First-principles data

ordered MoS$_{1.5}$Se$_{0.5}$ [No. 6], freestanding sheet, 1 layer / rVV10 / calculated E$_g$^dir: 1.555 eV
InGa5N6 [R3], Si substituting for Ga (site 3 of 3), 1 in 10 / MACE-MPA-0 (machine-learned potential) / substitution energy E$_{sub}$: -1.13 eV
rutile HfO$_2$ (001), 8.0 Å film / r2SCAN meta-GGA / ionization potential (IP): 5.45 eV
Sr2PbO4-type SnCd$_2$O$_4$ (010), 14.9 Å film / HSE06@PBE / ionization potential (IP): 7.12 eV
Al5InAs6 [Cm], (010) surface, 6.1 Å film / DFT (PBEsol) / surface energy per unit area: 0.84 J/m^2
rutile SnO$_2$ / PBE0@PBE / calculated E$_g$^dir: 3.547 eV; vs measured: band gap 3.5 eV (n-type electrode)
BiS$_2$ [No. 12] / DFT (PBEsol) / calculated E$_g$^dir: 1.246 eV
Ti2GaAl [Pmmm], Cd substituting for Al, 12.5% Cd / DFT (PBE) / electronic density of states near the Fermi level (within about 0.4 eV): 0.832 states/eV per atom
Na$_2$GeO$_3$ [No. 36] / DFT (PBEsol) / highest Gamma-point phonon wavenumber of the calculated cell: 773.8 cm^-1
Al$_3$Ga$_4$PAs$_6$ [No. 160] / PET-OMat-S+D3(BJ) (machine-learned potential) / E$_f$: -0.35 eV/atom
CaCd2As2 [P-3m1], (11-20) surface, 6.7 Å film / PBE+D3 / ionization potential (IP): 4.41 eV
AuLi$_2$Ge [No. 216], neutral lithium-site vacancy (next to 4 Au and 4 Li), 32-atom cell, from the pure elements / LAK (remark: doubtful: it includes the strain energy of another functional's geometry) / E$_{form}$: 1.04 eV
rocksalt ScN (110) [No. 225], 7.9 Å film / DFT (PBE) (remark: doubtful: it includes the strain energy of another functional's geometry) / surface energy per unit area: 2.81 J/m^2
ordered Ge$_{1.5}$Si$_{1.5}$N$_4$ [No. 6], neutral germanium-site vacancy (site 3 of 3), 28-atom cell / HSEsol / calculated largest eigenvalue gap in the neighborhood of the Fermi level: 2.919 eV / calculated electronic gap between occupied and empty levels: 0.000 eV / total magnetic moment per cell: 4 μB / largest atomic spin magnetic moment: 0.785 μB
AlY$_2$Si$_2$ (100) [No. 71], 6.1 Å film / DFT-LDA (remark: doubtful: it includes the strain energy of another functional's geometry) / surface energy per unit area: 1.71 J/m^2
Ti5MoN6 [C2/m], (100) surface, 8.9 Å film / BLYP / electron work function: 2.77 eV
ordered W$_{0.5}$Mo$_{0.5}$Si$_2$ (110) [No. 123], 4.5 Å film / DFT (PBE) / electronic density of states near the Fermi level (within about 0.2 eV): 0.704 states/eV per atom
δ-GaSe [P63mc], sheet, 2 layers / DFT-LDA / orientationally averaged effective hole mass (harmonic average): 2.243 mₑ
Na$_5$C$_3$N$_6$ [No. 229], neutral sodium-site vacancy (site 2 of 2), 28-atom cell / r2SCAN meta-GGA (remark: doubtful: the average over energy may be far from the value at the Fermi level itself, and can even change the other way) / electronic density of states near the Fermi level (within about 0.4 eV): 0.504 states/eV per atom
Al$_4$TaTi [No. 38], neutral titanium-site vacancy, 36-atom cell, from the pure elements / DFT (PBE) (remark: doubtful: it includes the strain energy of another functional's geometry) / E$_{form}$: 1.89 eV
HfSiC$_2$ [No. 156] / HSE06@PBE / calculated band-gap energy: 1.90 eV
δ-AuSn [P63/mmc], (10-10) surface, 15.3 Å film / PET-OMAD-S (machine-learned potential) / surface energy per unit area: 0.66 J/m^2
CoAuAs$_2$ [No. 164] / DFT-LDA / electronic density of states near the Fermi level (within about 0.2 eV): 0.716 states/eV per atom / average Fermi velocity: 4.027 10⁵ m/s
Mo$_4$S$_6$SeTe [No. 6], bromine substituting for sulfur (site 5 of 6), 1 in 12 / PBE+D3(BJ) / calculated largest eigenvalue gap in the neighborhood of the Fermi level: 0.321 eV / calculated electronic gap between occupied and empty levels: 0.000 eV